Calculated properties

| Crystal | Case | Functional | Remark | Result |
|---|---|---|---|---|
| Si0.5Ge0.5(100)-(2×1), with one F on each dimer atom | etch step F2(g) → F (on a further Ge and a further Si) + F (on the site's neighbour Si), with the surface's Ge-Si parted (the first reaction of F2 near the Ge-Si dimer bond of (*Ge)(*Si)(*SiF)GeF), at a site with one Ge that starts bonded to F at 1.75, Si at 2.40, Si at 2.47 and Ge at 2.44 Å, 1.22 nm² cell | r²SCAN+rVV10 | not checked against measurements; one random arrangement of the alloy | ΔE_ads prior to reaction (< 0 when bound) -0.23 eV; E_rxn (product minus isolated reactants) -6.71 eV |
| Ge(100)-(2×1)-H with singly H-terminated dimer atoms | reaction Ge-H* + SiH(NMe2)3 → Ge-NMe2* + SiH2(NMe2)2 (ligand's swap with surface hydrogen), 1.28 nm² cell | RPBE//r²SCAN+rVV10 | not checked against measurements | adsorption energy of the reactant before it reacts (negative values mean binding) 0.47 eV; reaction energy from separated reactants to separated products 0.67 eV; ΔE_rxn from the separated reactants to the separated products, at the most favourable site found 0.65 eV; reaction energy excluding product desorption (separated reactants to adsorbed products) 1.09 eV; desorption energy of the gaseous product -0.42 eV |
| amorphous SiO2 with 1.4 free OH per nm² | ligand transfer O* + COF2 → O-COF* + F*, which hands F to a top Si atom (originally bonded to 4 O), 1.45 nm² cell | HSE06-D3(BJ)//r²SCAN+rVV10 | not checked against measurements; one patch of a glass that a learned potential made; the site is in a strained three-membered ring; the surface is metastable, as it has a lower form | ΔE_ads before reaction (negative if bound) -0.34 eV; energy change from the separated reactants to the product -2.24 eV |
| Si(110), with one H on each top Si atom | etch step (*Si)(*SiH)2Si• + NF3(g) → (*Si)(*SiH)2SiF + NF2(g) (the dangling bond taking F from NF3), 1.25 nm² cell | rev-vdW-DF2//r²SCAN+rVV10 | not checked against measurements | ΔE_ads prior to reaction (< 0 when bound) -0.13 eV; reaction energy from separated reactants to separated products -3.02 eV; final-state energy relative to the separated reactants (products still adsorbed) -3.14 eV; desorption energy of the gas-phase product 0.12 eV |